Calculated properties

PBEsol ΔSCF on r²SCAN+rVV10 geometries run on hydroxylated (001) face of anatase-phase TiO2 bearing 4.7 terminal OH groups per square nanometer, surface Ti atom (bonded to 4 O, and to S of the adsorbate; 1.5 Å below the adsorbate-free surface's top heavy atom) beside the adsorbed product of the step OH* + H2S → SH* + H2O, adsorbate coverage of 0.78 per nm² (remark: its lab check passed, but had no case like this; the real surface's full reconstruction is left out; its calibration, in a metal, may not carry over; the product may have lower forms; less sure for a transition metal in a compound) finished: core-level Ti 2p3/2 binding energy (from the vacuum level of the adsorbate-free surface, calibrated to one measured line) = 462.61 eV